Simulation summary

r2SCAN meta-GGA gives the (11-20) surface of HgGa4As4Se (R3m) a surface energy per unit area of 0.55 J m⁻².